{"formula": "cubic ordered Ga0.875Al0.125As", "sg": "#216", "case": "Re_Al center, ordered phase of the alloy", "xc": "r2SCAN", "remark": "the spin is unsure", "N_unpaired (q = +1)": 1, "N_unpaired (q = 0)": 0.0, "m_loc(Re), q = +1, PAW-sphere projection [Bohr magnetons]": 0.72}
{"formula": "cubic ordered Ga0.25Al0.75P", "sg": "#215", "case": "Zr_Ga center, ordered phase of the alloy", "xc": "r2SCAN", "N_unpaired (q = +1)": 0.0, "N_unpaired (q = 0)": 1}